1. delta-MoN (space group P63mc): the RPA on the rivals' mixture (on r2SCAN's orbitals) E_RPA(compound) − E_RPA(competing phases) -6 meV per atom